{"formula": "Sr2Zn3(PO4)2(TeO3)2", "sg": "No. 14", "xc": "DFT-r2SCAN", "remark": "has imaginary modes", "lowest phonon frequency ω_min (imaginary shown as negative) [cm-1]": -66, "upper limit of the phonon spectrum [cm-1]": 1127, "ωLO,max at Γ [cm-1]": 1127}
{"formula": "Sr2ZnP2", "sg": "No. 36", "xc": "r2SCAN+rVV10", "vibrational Helmholtz free energy at 50 K [meV atom⁻¹]": 31, "vibrational Helmholtz free energy at 100 K [meV atom⁻¹]": 26, "vibrational Helmholtz free energy at 200 K [meV atom⁻¹]": 7, "vibrational Helmholtz free energy at 298 K [meV atom⁻¹]": -23, "vibrational Helmholtz free energy at 600 K [meV atom⁻¹]": -159, "vibrational Helmholtz free energy at 1000 K [meV atom⁻¹]": -399}
{"formula": "Ag2InGaTe4", "sg": "No. 82", "case": "conduction electrons", "xc": "r2SCAN with spin–orbit coupling", "remark": "The undoped crystal's own electrons and holes change the coefficient by 10 μV/K or more up to 10¹⁸ per cm³ at 900 K, and the second set's often at heavier doping and lower temperature too. Those values hang on the gap, and on giving electrons and holes the same relaxation time. r2SCAN usually makes a gap too narrow. HSE06 gives these bands a gap of 0.93 eV", "highest power factor normalised by the relaxation time at 600 K with a Seebeck coefficient of magnitude no less than 100 microvolts per K [×10¹⁰ W/(m K² s)]": 2.7}
{"formula": "CaCuN", "sg": "P42/mmc", "case": "electrons", "xc": "r2SCAN with spin–orbit coupling", "remark": "The undoped crystal's own electrons and holes change the coefficient by 10 μV/K or more up to 10¹⁹ per cm³ at 600 K and up to 10²⁰ at 900 K, and the second set's often at heavier doping and lower temperature too. Those values hang on the gap, and on giving electrons and holes the same relaxation time. r2SCAN usually makes a gap too narrow. HSE06 gives these bands a gap of 1.36 eV", "S (900 K, doping 1e+18 cm⁻³) [μV K⁻¹]": -190, "S (900 K, doping 1e+19 cm⁻³) [μV K⁻¹]": -227, "S (900 K, doping 1e+20 cm⁻³) [μV K⁻¹]": -242, "S (900 K, doping 1e+21 cm⁻³) [μV K⁻¹]": -83}